{"formula": "amorphous In-Ga oxide (In:Ga = 2:1)", "case": "O atom (bonded to 2 In and 1 Ga; 3.50 Å from the defect) at an O vacancy holding two H (charge 0; as two H on metals; the missing O was bonded to 4 In; nearest metals In at 2.2 Å, In at 2.2 Å, In at 2.3 Å, In at 2.4 Å and Ga at 3.7 Å)", "xc": "r2SCAN meta-GGA", "remark": "such values missed their lab check; a learned potential made the glass", "quadrupole coupling C_Q of ¹⁷O [MHz]": 5.61, "field-gradient asymmetry η": 0.43}
{"formula": "amorphous indium gallium oxide with an atomic In:Ga ratio of 1:1", "case": "O atom (bonded to 1 In and 2 Ga; 3.75 Å from the defect) at an O vacancy (charge +2; the missing O was bonded to 3 In; nearest metals In at 2.7 Å, In at 2.7 Å, Ga at 2.8 Å, In at 2.9 Å and In at 3.2 Å)", "xc": "LAK on r²SCAN geometries", "remark": "such values missed their lab check; a learned potential made the glass", "quadrupole coupling C_Q of ¹⁷O [MHz]": 5.61}
{"formula": "amorphous indium gallium oxide with an atomic In:Ga ratio of 3:1", "case": "O atom (bonded to 3 In; 1.93 Å from the defect) at interstitial H (charge +1; as a hydroxyl; nearest metals Ga at 2.4 Å, In at 2.6 Å, In at 2.7 Å, In at 2.8 Å and In at 3.1 Å)", "xc": "r2SCAN meta-GGA", "remark": "such values missed their lab check; a learned potential made the glass", "quadrupole coupling C_Q of ¹⁷O [MHz]": 3.98, "field-gradient asymmetry η": 0.71}
{"formula": "amorphous In-Ga-Zn-O (In:Ga:Zn = 1:4:1)", "case": "O atom (bonded to 2 Ga and 1 Zn; 2.93 Å from the defect) at an O vacancy holding two H (charge +2; as one H on metal and a hydroxyl; the missing O was bonded to 3 Ga; nearest metals Ga at 1.5 Å, Zn at 2.9 Å, Ga at 3.0 Å, Ga at 3.0 Å and Ga at 3.0 Å)", "xc": "LAK on r²SCAN geometries", "remark": "such values missed their lab check; a learned potential made the glass; includes a lasting rearrangement of the glass", "quadrupole coupling C_Q of ¹⁷O [MHz]": 4.42}
{"formula": "InGaZnO4 (amorphous, quench rate = 270 K/ps)", "case": "O atom (bonded to 3 In and 1 Ga; 3.03 Å from the defect) at an O vacancy with one H 4.0 Å away (charge -1; as H on metal; the missing O was bonded to 2 In and 1 Ga; the metals nearest to the vacant site are Zn at 1.7 Å, In at 2.0 Å, In at 2.5 Å, Zn at 3.0 Å and Ga at 3.5 Å)", "xc": "HSE06 on r²SCAN geometries", "remark": "such values missed their lab check; a learned potential made the glass; it may ionize in a larger cell; metals trap two of the electrons, and in HSE06 such forms are almost never as stable as charge +1", "quadrupole coupling C_Q of ¹⁷O [MHz]": -2.50}
{"formula": "amorphous In-Ga-Zn-O (In:Ga:Zn = 2:3:1)", "case": "O atom (bonded to 2 In and 1 Ga; 2.81 Å from the defect) at an O vacancy holding two H (charge +2; as one H on metal and a hydroxyl; the missing O was bonded to 1 In, 2 Ga and 1 Zn; nearest metals Ga at 1.8 Å, Ga at 2.3 Å, In at 2.4 Å, Zn at 2.8 Å and Ga at 3.4 Å)", "xc": "LAK on r²SCAN geometries", "remark": "such values missed their lab check; a learned potential made the glass", "quadrupole coupling C_Q of ¹⁷O [MHz]": 3.39}
{"formula": "amorphous In-Ga-Zn-O (In:Ga:Zn = 2:1:1)", "case": "O atom (bonded to 4 In; 3.65 Å from the defect) at interstitial H (charge -1; as a hydroxyl; nearest metals Zn at 2.6 Å, In at 2.7 Å, In at 3.0 Å, In at 3.1 Å and In at 3.1 Å)", "xc": "LAK on r²SCAN geometries", "remark": "such values missed their lab check; a learned potential made the glass; metals trap two of the electrons, and in HSE06 such forms are almost never as stable as charge +1; includes a lasting rearrangement of the glass", "quadrupole coupling C_Q of ¹⁷O [MHz]": 1.95}
{"formula": "amorphous gallium zinc oxide with an atomic Ga:Zn ratio of 1:5", "case": "O atom (bonded to 3 Zn; 3.39 Å from the defect) at interstitial H (charge +1; as a hydroxyl; nearest metals Zn at 2.3 Å, Zn at 2.3 Å, Zn at 2.4 Å, Zn at 2.6 Å and Zn at 2.9 Å)", "xc": "HSE06 on r²SCAN geometries", "remark": "such values missed their lab check; a learned potential made the glass", "quadrupole coupling C_Q of ¹⁷O [MHz]": 3.11}
{"formula": "amorphous gallium zinc oxide with an atomic Ga:Zn ratio of 5:1", "case": "O atom (bonded to 3 Ga; 2.67 Å from the defect) at interstitial H (charge -1; as a hydroxyl; nearest metals Ga at 2.4 Å, Ga at 2.5 Å, Ga at 2.8 Å, Ga at 3.0 Å and Ga at 3.2 Å)", "xc": "HSE06 on r²SCAN geometries", "remark": "such values missed their lab check; a learned potential made the glass; metals trap two of the electrons; includes a lasting rearrangement of the glass", "quadrupole coupling C_Q of ¹⁷O [MHz]": 5.23}
{"formula": "amorphous gallium zinc oxide with an atomic Ga:Zn ratio of 2:1", "case": "O atom (bonded to 3 Ga; 2.46 Å from the defect) at an O vacancy (charge 0; the missing O was bonded to 2 Ga and 1 Zn; nearest metals Zn at 1.5 Å, Ga at 1.6 Å, Ga at 1.8 Å, Ga at 3.1 Å and Ga at 3.3 Å)", "xc": "LAK on r²SCAN geometries", "remark": "such values missed their lab check; a learned potential made the glass", "quadrupole coupling C_Q of ¹⁷O [MHz]": -2.57}
{"formula": "amorphous indium gallium oxide with an atomic In:Ga ratio of 1:5", "case": "O atom (bonded to 3 Ga; 2.62 Å from the defect) at an O vacancy holding one H (charge -1; as H on metal; the missing O was bonded to 3 Ga; nearest metals Ga at 1.8 Å, Ga at 1.8 Å, Ga at 2.0 Å, Ga at 3.3 Å and Ga at 3.6 Å)", "xc": "HSE06 on r²SCAN geometries", "remark": "such values missed their lab check; a learned potential made the glass; metals trap two of the electrons, and in HSE06 such forms are almost never as stable as charge +1", "quadrupole coupling C_Q of ¹⁷O [MHz]": 5.41}
{"formula": "amorphous In-Ga-Zn-O (In:Ga:Zn = 1:3:6)", "case": "O atom (bonded to 4 Zn; 2.19 Å from the defect) at an O vacancy with one H 3.6 Å away (charge -1; as H on metal; the missing O was bonded to 4 Zn; the metals nearest to the vacant site are Zn at 1.6 Å, In at 1.6 Å, Zn at 1.9 Å, Zn at 3.3 Å and Zn at 3.5 Å)", "xc": "r2SCAN meta-GGA", "remark": "such values missed their lab check; a learned potential made the glass; metals trap two of the electrons, and in HSE06 such forms are almost never as stable as charge +1", "quadrupole coupling C_Q of ¹⁷O [MHz]": 3.95, "field-gradient asymmetry η": 0.40}
{"formula": "amorphous indium zinc oxide with an atomic In:Zn ratio of 5:1", "case": "O atom (bonded to 3 In and 1 Zn; 2.94 Å from the defect) at interstitial H (charge +1; as a hydroxyl; nearest metals In at 2.6 Å, In at 2.8 Å, In at 2.9 Å, In at 2.9 Å and In at 3.1 Å)", "xc": "LAK on r²SCAN geometries", "remark": "such values missed their lab check; a learned potential made the glass", "quadrupole coupling C_Q of ¹⁷O [MHz]": 2.74}
{"formula": "amorphous In-Ga-Zn-O (In:Ga:Zn = 1:3:2)", "case": "O atom (bonded to 2 Ga and 1 Zn; 2.93 Å from the defect) at an O vacancy holding one H (charge -1; as H on metal; the missing O was bonded to 2 Ga and 1 Zn; nearest metals Ga at 1.5 Å, Ga at 1.6 Å, Zn at 2.0 Å, Ga at 3.5 Å and Zn at 3.5 Å)", "xc": "r2SCAN meta-GGA", "remark": "such values missed their lab check; a learned potential made the glass; metals trap two of the electrons, and in HSE06 such forms are almost never as stable as charge +1", "quadrupole coupling C_Q of ¹⁷O [MHz]": 5.13, "field-gradient asymmetry η": 0.36}
{"formula": "amorphous indium zinc oxide with an atomic In:Zn ratio of 1:5", "case": "O atom (bonded to 1 In and 3 Zn; 2.96 Å from the defect) at an O vacancy holding one H (charge -1; as H on metal; the missing O was bonded to 1 In and 3 Zn; nearest metals Zn at 1.9 Å, Zn at 2.0 Å, Zn at 2.1 Å, In at 2.6 Å and Zn at 3.1 Å)", "xc": "LAK on r²SCAN geometries", "remark": "such values missed their lab check; a learned potential made the glass; metals trap two of the electrons, and in HSE06 such forms are almost never as stable as charge +1", "quadrupole coupling C_Q of ¹⁷O [MHz]": 2.50}
{"formula": "amorphous indium zinc oxide with an atomic In:Zn ratio of 2:1", "case": "O atom (bonded to 4 In; 3.62 Å from the defect) at an O vacancy holding two H (charge +2; as one H on metal and a hydroxyl; the missing O was bonded to 1 In and 2 Zn; nearest metals Zn at 1.7 Å, In at 2.1 Å, Zn at 2.5 Å, In at 3.4 Å and In at 3.5 Å)", "xc": "HSE06 on r²SCAN geometries", "remark": "such values missed their lab check; a learned potential made the glass", "quadrupole coupling C_Q of ¹⁷O [MHz]": 2.56}
{"formula": "amorphous In-Ga-Zn-O (In:Ga:Zn = 5:1:6)", "case": "O atom (bonded to 2 In and 3 Zn at 1.98 to 2.38 Å), defect-free, quenched sample 6", "xc": "r2SCAN meta-GGA", "remark": "such values missed their lab check; a learned potential made the glass", "quadrupole coupling C_Q of ¹⁷O [MHz]": 2.65, "field-gradient asymmetry η": 0.47}
{"formula": "amorphous In-Ga-Zn-O (In:Ga:Zn = 4:2:3)", "case": "O atom (bonded to 1 In and 4 Zn; to 1 In and 3 Zn without the defect; 2.89 Å from the defect) at interstitial H (charge -1; as H on metal; nearest metals Zn at 1.6 Å, In at 2.0 Å, Zn at 2.7 Å, Zn at 2.8 Å and Zn at 3.1 Å)", "xc": "LAK on r²SCAN geometries", "remark": "such values missed their lab check; a learned potential made the glass; usually not the lowest form at this charge; includes a lasting rearrangement of the glass", "quadrupole coupling C_Q of ¹⁷O [MHz]": 0.97}
{"formula": "amorphous indium gallium oxide with an atomic In:Ga ratio of 1:2", "case": "O atom (bonded to 2 In and 1 Ga at 1.83 to 2.20 Å), defect-free, quenched sample 3", "xc": "HSE06 on r²SCAN geometries", "remark": "such values missed their lab check; a learned potential made the glass", "quadrupole coupling C_Q of ¹⁷O [MHz]": 5.48}
{"formula": "amorphous In2O3", "case": "O atom (bonded to 4 In; 3.28 Å from the defect) at interstitial H (charge +1; as a hydroxyl; nearest metals In at 2.4 Å, In at 2.4 Å, In at 2.5 Å, In at 2.7 Å and In at 3.5 Å)", "xc": "HSE06 on r²SCAN geometries", "remark": "such values missed their lab check; a learned potential made the glass; the structure isn't a minimum in HSE06", "quadrupole coupling C_Q of ¹⁷O [MHz]": 2.12}
{"formula": "amorphous gallium zinc oxide with an atomic Ga:Zn ratio of 1:2", "case": "O atom (bonded to 2 Ga and 1 Zn at 1.83 to 1.89 Å), defect-free, quenched sample 3", "xc": "HSE06 on r²SCAN geometries", "remark": "such values missed their lab check; a learned potential made the glass", "quadrupole coupling C_Q of ¹⁷O [MHz]": 6.14}
{"formula": "amorphous Ga-Zn oxide (Ga:Zn = 1:1)", "case": "O atom (bonded to 2 Ga and 1 Zn at 1.84 to 2.01 Å), defect-free, quenched sample 6", "xc": "r2SCAN meta-GGA", "remark": "such values missed their lab check; a learned potential made the glass", "quadrupole coupling C_Q of ¹⁷O [MHz]": 5.68, "field-gradient asymmetry η": 0.49}
{"formula": "amorphous In-Ga-Zn oxide (In:Ga:Zn = 2:1:3)", "case": "O atom (bonded to 2 In and 1 Zn; to 3 In and 1 Zn without the defect; 3.31 Å from the defect) at an O vacancy holding one H (charge -1; as H on metal; the missing O was bonded to 2 In and 2 Zn; nearest metals Zn at 1.7 Å, In at 1.8 Å, Zn at 2.0 Å, In at 2.4 Å and In at 3.5 Å)", "xc": "HSE06 on r²SCAN geometries", "remark": "such values missed their lab check; a learned potential made the glass; it may ionize in a larger cell; metals trap two of the electrons, and in HSE06 such forms are almost never as stable as charge +1", "quadrupole coupling C_Q of ¹⁷O [MHz]": 5.82}
{"formula": "amorphous indium zinc oxide with an atomic In:Zn ratio of 1:2", "case": "O atom (bonded to 2 In and 2 Zn at 1.93 to 2.23 Å) (the higher in coupling of 2 such), defect-free, quenched sample 7", "xc": "r2SCAN meta-GGA", "remark": "such values missed their lab check; a learned potential made the glass; the sign means little, as η is near 1", "quadrupole coupling C_Q of ¹⁷O [MHz]": 3.08, "field-gradient asymmetry η": 0.93}
{"formula": "amorphous In-Ga-Zn-O (In:Ga:Zn = 3:2:1)", "case": "O atom (bonded to 2 In and 2 Ga; to 1 In and 2 Ga without the defect; 3.25 Å from the defect) at an O vacancy with one H 6.8 Å away (charge +1; as H on metal; the missing O was bonded to 2 In, 1 Ga and 1 Zn; the metals nearest to the vacant site are Zn at 1.9 Å, In at 1.9 Å, Ga at 2.3 Å, In at 2.5 Å and In at 3.4 Å)", "xc": "HSE06 on r²SCAN geometries", "remark": "such values missed their lab check; a learned potential made the glass; includes a lasting rearrangement of the glass; the sign means little, as η is near 1", "quadrupole coupling C_Q of ¹⁷O [MHz]": -3.00}
{"formula": "amorphous Ga2O3", "case": "O atom (bonded to 3 Ga; 2.68 Å from the defect) at an O vacancy (charge +2; the missing O was bonded to 3 Ga; nearest metals Ga at 2.1 Å, Ga at 2.2 Å, Ga at 3.0 Å, Ga at 3.1 Å and Ga at 3.3 Å)", "xc": "LAK on r²SCAN geometries", "remark": "such values missed their lab check; a learned potential made the glass", "quadrupole coupling C_Q of ¹⁷O [MHz]": 6.07}
{"formula": "amorphous In-Ga-Zn-O (In:Ga:Zn = 2:1:2)", "case": "O atom (bonded to 2 In and 1 Ga; 2.80 Å from the defect) at an O vacancy holding one H (charge +1; as H on metal; the missing O was bonded to 1 In, 1 Ga and 1 Zn; nearest metals Ga at 1.9 Å, Zn at 2.2 Å, Zn at 2.7 Å, In at 3.0 Å and Ga at 3.7 Å)", "xc": "LAK on r²SCAN geometries", "remark": "such values missed their lab check; a learned potential made the glass", "quadrupole coupling C_Q of ¹⁷O [MHz]": 5.26}
{"formula": "amorphous In-Ga-Zn-O (In:Ga:Zn = 3:1:1)", "case": "O atom (bonded to 4 In at 2.10 to 2.40 Å), defect-free, quenched sample 6", "xc": "HSE06 on r²SCAN geometries", "remark": "such values missed their lab check; a learned potential made the glass", "quadrupole coupling C_Q of ¹⁷O [MHz]": 2.09}
{"formula": "amorphous In-Ga-Zn-O (In:Ga:Zn = 3:1:2)", "case": "O atom (bonded to 3 In and 1 Zn; 3.67 Å from the defect) at an O vacancy with one H 3.3 Å away (charge -1; as H on metal; the missing O was bonded to 3 In and 1 Zn; the metals nearest to the vacant site are In at 1.7 Å, In at 2.1 Å, In at 2.5 Å, In at 2.7 Å and Zn at 3.7 Å)", "xc": "HSE06 on r²SCAN geometries", "remark": "such values missed their lab check; a learned potential made the glass; it may ionize in a larger cell; metals trap two of the electrons, and in HSE06 such forms are almost never as stable as charge +1", "quadrupole coupling C_Q of ¹⁷O [MHz]": -2.81}
{"formula": "amorphous In-Ga-Zn-O (In:Ga:Zn = 5:1:3)", "case": "O atom (bonded to 2 In and 2 Zn at 1.97 to 2.27 Å), defect-free, quenched sample 6", "xc": "HSE06 on r²SCAN geometries", "remark": "such values missed their lab check; a learned potential made the glass", "quadrupole coupling C_Q of ¹⁷O [MHz]": 2.60}